First-principles data

Within r2SCAN+rVV10, the reaction HfCl3* → HfCl2* + Cl* (further dissociation; following HfCl4 → HfCl3* + Cl*; the grafted Hf is bonded to one N of the surface) on bare cubic TaN(100), distorted (cell cross-section 1.54 nm² parallel to the surface) (remark: the ideal slab's distortion is peculiar to this cell) is found to have a Hf-Cl distance at the transition state (a bond that the reaction breaks) of 3.61 Å and a lower bound on the transition state's imaginary frequency of 78 cm-1.